compound, system, method, remark, "strongest-binding-site segregation energy, relative to the most stable site in bulk Ru (negative if bound) [eV]"
Mg solute at the hcp Ru (213̄1) twin boundary, 1.07 solute atoms/nm², PBEsol, the same calculation in r2SCAN missed its lab check, -0.87